Calculated properties

formula	space group	case	method	direct-gap offset Eg,dir − Eg from PBEsol-1/2 on the sulfur 3p shell [eV]
InSc₃S₆	No. 146	shells: S 3p	PBEsol-1/2 on S 3p	0.24